Calculated properties

VV⁰ in 3C-SiC with cap Sn+Sn+Sn at (+2, +2, +2)% strain
functional: ΔSCF r2SCAN
ZPL energy: 0.8458 eV